DFT results

formula	system	method	remark	result
gas-phase oxidative addition Ir(C2H4)(acac) + SiH4 → IrH(C2H4)(SiH3)(acac)	acac: acetylacetonate	r2SCAN-D4//ωB97X-D3(BJ)	the same calculation in ωB97M-V missed its lab check on transition metals' reaction enthalpies	reaction enthalpy at 298 K -245.1 kJ/mol
gas-phase reaction Ir(acac)(CO)2 → Ir(CO)2 + acac	acac: acetylacetonate	r2SCAN-D4//PBE0-D3(BJ)	not checked against measurements; spin-orbit coupling is treated only roughly	reaction enthalpy at 298 K 447.3 kJ/mol
gas-phase reaction of MoF6 with CH3CH(CH3)OH to form Mo(CH3CH(CH3)O)F5 by proton transfer and HF elimination	-	PBE0-D3(BJ)//ωB97X-D3(BJ)	the same calculation in ωB97M-V missed its lab check on transition metals' reaction enthalpies	reaction enthalpy at 298 K -44.7 kJ/mol
the gas-phase reaction CoCp(CO)2 → CoCp(CO) + CO	-	optB88-vdW//PBE0-D3(BJ)	the same calculation in ωB97M-V missed its lab check	reaction enthalpy at 298 K 215.3 kJ/mol
gas-phase reaction Ge(dmap)2 + H2O → Ge(OH)(dmap) + Hdmap	dmap: 1-dimethylamino-2-propoxo	r2SCAN-D4//PBE0-D3(BJ)	not checked against measurements	reaction enthalpy at 298 K 25.6 kJ/mol
the gas-phase addition MoO2Br2 + HCl → MoO(OH)Br2Cl	-	ωB97M-V//ωB97X-D3(BJ)	not checked against measurements	reaction enthalpy at 298 K 11.5 kJ/mol; Gibbs energy of reaction at 100 °C and 1 bar 61.4 kJ/mol; Gibbs energy of reaction at 200 °C and 1 bar 74.9 kJ/mol; Gibbs energy of reaction at 300 °C and 1 bar 88.3 kJ/mol; Gibbs energy of reaction at 400 °C and 1 bar 101.6 kJ/mol
gas-phase reaction La(OiPr)3 + H2O → La(OH)(OiPr)2 + iPrOH	-	r2SCAN-D4//PBE0-D3(BJ)	not checked against measurements	reaction enthalpy at 298 K 9.4 kJ/mol
the gas-phase reaction SnMe3(NMe2) → SnHMe3 + MeN=CH2	-	r2SCAN-D4//PBE0-D3(BJ)	not checked against measurements	reaction enthalpy at 298 K 93.2 kJ/mol
gas-phase oxidative-addition pathway from Ru(C6H6) + CH3OH to RuH(C6H6)(CH3O)	-	PW6B95-D3(BJ)//ωB97X-D3(BJ) (ωB97X-V for some structures)	the same calculation in ωB97M-V missed its lab check on transition metals' reaction enthalpies	reaction enthalpy at 298 K -147.0 kJ/mol
gas-phase reaction Al(N(CH3)2)2Br → Al(N(CH3)2)2 + Br	-	r2SCAN+rVV10//PBE0-D3(BJ)	not checked against measurements	reaction enthalpy at 298 K 431.8 kJ/mol
gas-phase ligand exchange Si(CH3)3(N(CH3)2) + Al(CH3)3 → Si(CH3)4 + Al(N(CH3)2)(CH3)2	-	ωB97M-V//ωB97X-D3(BJ)	not checked against measurements	reaction enthalpy at 298 K -41.1 kJ/mol; Gibbs energy of reaction at 100 °C and 1 bar -30.6 kJ/mol; Gibbs energy of reaction at 200 °C and 1 bar -28.6 kJ/mol; Gibbs energy of reaction at 300 °C and 1 bar -26.6 kJ/mol; Gibbs energy of reaction at 400 °C and 1 bar -24.8 kJ/mol
gas-phase abstraction reaction of SnCl2 with SiH3 to give SnCl and SiH3Cl	-	CCSD(T)//ωB97X-D3(BJ)	-	reaction enthalpy at 298 K -55.4 kJ/mol
exchange reaction NbBr5(g) + Si2H6(g) → NbHBr4(g) + SiH3SiH2Br(g)	-	PBE0-D3(BJ)//ωB97X-D3(BJ)	not checked against measurements	reaction enthalpy at 298 K 12.2 kJ/mol
gas-phase protolysis Cu(acac)2 + HCl → Cu(acac)Cl + Hacac	Hacac: acetylacetone (enol), acac: acetylacetonate	PW6B95-D3(BJ)//ωB97X-D3(BJ)	the same calculation in ωB97M-V missed its lab check on transition metals' reaction enthalpies	reaction enthalpy at 298 K 14.5 kJ/mol
gas-phase conversion of ScCl3 to Sc(NH2NH)Cl2 via protonolysis by N2H4 with release of HCl	-	ωB97M-V//ωB97X-D3(BJ)	this method missed its lab check on transition metals' reaction enthalpies	reaction enthalpy at 298 K 20.0 kJ/mol; Gibbs energy of reaction at 100 °C and 1 bar 23.4 kJ/mol; Gibbs energy of reaction at 200 °C and 1 bar 24.1 kJ/mol; Gibbs energy of reaction at 300 °C and 1 bar 24.7 kJ/mol; Gibbs energy of reaction at 400 °C and 1 bar 25.1 kJ/mol
gas-phase ligand exchange Ru(Me-amd)2(CO)2 + AlH3 → RuH(Me-amd)(CO)2 + AlH2(Me-amd)	Me-amd: N,N'-dimethylacetamidinate	ωB97M-V//ωB97X-D3(BJ) (ωB97X-V for some structures)	not checked against measurements	reaction enthalpy at 298 K -131.7 kJ/mol; Gibbs energy of reaction at 100 °C and 1 bar -147.5 kJ/mol; Gibbs energy of reaction at 200 °C and 1 bar -153.0 kJ/mol; Gibbs energy of reaction at 300 °C and 1 bar -158.7 kJ/mol; Gibbs energy of reaction at 400 °C and 1 bar -164.5 kJ/mol